crystal & functional & result \\
\hline
the gas-phase ligand exchange SiH2Br2 + AlH3 → SiH3Br + AlH2Br & ωB97X-D3(BJ) & distance between the newly bonded Si and H atoms in the first product 1.48 angstrom; Mayer bond order (MBO) of the newly formed Si–H bond in the first product 0.95; partial atomic charge (Hirshfeld) on Si in product 1 0.31 e; Al–Br internuclear separation for the new bond in the second-listed product 2.25 angstrom; Mayer bond order of the second product's new aluminum–bromine bond 1.18; q(Al) (Hirshfeld, second product) 0.49 e \\
the gas-phase ligand exchange SiH(N(CH3)2)3 + Si2H6 → SiH2(N(CH3)2)2 + CH3N(CH3)SiH2SiH3 & ωB97X-D3(BJ) & distance between the newly bonded Si and H atoms in the first product 1.49 angstrom; Mayer bond order (MBO) of the newly formed Si–H bond in the first product 0.94; partial atomic charge (Hirshfeld) on Si in product 1 0.38 e; Si–N internuclear separation for the new bond in the second-listed product 1.72 angstrom; Mayer bond order of the second product's new silicon–nitrogen bond 1.12; reaction-site Si charge in product 2 (Hirshfeld partitioning) 0.26 e \\